First-principles data

- Ga2Te5 (No. 87), lead atom occupying a tellurium lattice site (4-fold site), 1 in 20: DFT (r2SCAN) a-axis length 8.191 Å, length of lattice vector c 6.887 Å, mean dopant–neighbour distance over the 4 closest atoms 3.237 Å, volume change per atom 0.524 %
- Ca2La3Sn3 (No. 193): DFT (r2SCAN) (remark: doubtful: the average over energy may be far from the value at the Fermi level itself, and can even change the other way) D(E) averaged from about 0.4 eV below to about 0.4 eV above E_F 0.465 states/eV per atom
- ZrTaNb4N6 (No. 156), tungsten atom occupying a niobium lattice site (site 4 of 4), 1 in 16: r²SCAN-L D(E) averaged from about 0.4 eV below to about 0.4 eV above E_F 0.247 states/eV per atom
- RbAgS3, (001) thin film, about 10 Å thick (on the ordered crystal's own axes): sX-LDA computed E_g^dir 2.058 eV
- RuNiSi, (001) film, about 10 Å thick (on the ordered crystal's own axes), with Ir for the outermost Ni: mBEEF D(E) averaged from about 0.2 eV below to about 0.2 eV above E_F 0.832 states/eV per atom
- Hf10VSnSb4 (No. 5), zirconium atom occupying a hafnium lattice site (6-fold site), 1 in 20: DFT (r2SCAN) substitution energy -0.29 eV
- K2NaZnF6 (No. 87), cadmium atom occupying a zinc lattice site, 1 in 4: DFT (PBEsol) a-axis length 5.881 Å, length of lattice vector c 8.449 Å, mean dopant–neighbour distance over the 6 closest atoms 2.101 Å, volume change per atom 2.551 %
- Au5Cu3Sn8 (No. 164), neutral boron interstitial defect, 48-atom cell, from the pure elements: PET-OMat-S (machine-learned potential) defect formation energy 2.59 eV
- CrIr2 (No. 63), (001) surface plane, 10.6 Å film: hybrid DFT (HSE06) (remark: doubtful: it includes the strain energy of another functional's geometry) surface energy σ 2.91 J/m2
- AgAl (No. 59), (001) surface plane, 9.4 Å film: DFT (r2SCAN) (remark: doubtful) D(E) averaged from about 0.2 eV below to about 0.2 eV above E_F 0.419 states/eV per atom
- Zr2Pt2AlBi (No. 122): r²SCAN+SOC electron band mass 1.58 m_0
- Hf4TiN4 (No. 87), (001) surface plane, 9.0 Å film: WC D(E) averaged from about 0.2 eV below to about 0.2 eV above E_F 0.406 states/eV per atom
- ordered Sn0.2Ge0.6Si0.2 (No. 8), neutral silicon vacancy (site 2 of 2), 30-atom cell, from the pure elements: PET-OMat-S (machine-learned potential) defect formation energy 2.16 eV
- BaHfAs2 (R-3m), neutral Hf-on-Ba antisite, 28-atom cell: DFT (PBEsol) D(E) averaged from about 0.4 eV below to about 0.4 eV above E_F 0.268 states/eV per atom
- gamma′-GaSe (R-3m), sheet, 3 layers: HSE06+D3 VBM depth below vacuum 5.86 eV [experiment: GaSe (phase not stated): ionisation energy = 5.4 eV]
- VMoMnFeAl (R3m), (11-20) surface, 8.1 Å film: DFT (r2SCAN) D(E) averaged from about 0.2 eV below to about 0.2 eV above E_F 0.792 states/eV per atom